First-principles data

Compound, Symmetry, System, Functional, Remark, Result
Al5Ni3Fe2, "C2/m, no. 12", -, PET-OMat-S (machine-learned potential), -, Hill shear modulus 82.39 GPa; VRH-averaged elastic modulus E 211.9 GPa; Poisson's ratio (Hill) 0.286; polycrystalline longitudinal sound velocity 6.822 km/s; aggregate shear-wave velocity VS 3.734 km/s; elastic Debye temperature θD 543.3 K
B2 RuAl, Pm-3m, "neutral Ru vacancy, 32-atom cell", PBE, -, average outward breathing displacement of the defect's nearest neighbours 0.006 angstrom; maximum change in position of a host atom 0.012 angstrom
NiW2(100) slab, "I4/mmm, no. 139", 8.0 Å film, RPBE, -, surface energy γ 2.48 J/m2
GeSb2Se2Te2, R3m, "sheet, 2 layers", rev-vdW-DF2, doubtful: the gap is so narrow that the bands may be crossed or inverted, calculated min. direct gap 0.069 eV